First-principles data

When a vacancy on the magnesium sublattice in MgSO4·H2O [No. 15] is calculated with r²SCAN with HSE06 band edges, the charge-state transition level (2+/+) referenced to the VBM is 0.31 eV, the charge-state transition level (2+/+) under the CBM is 7.36 eV, the charge-state transition level (−/2−) referenced to the VBM is 2.94 eV and the charge-state transition level (−/2−) under the CBM is 4.73 eV.